Computed values

[vdW-DF2] Zr(NMe2)4 adsorbed on Ir(111), with a quarter layer of O in fcc hollows (2×2), molecular adsorption, coverage 0.98 nm⁻²: closest bonding distance of adsorbate Zr to surface Ir = 2.92 Å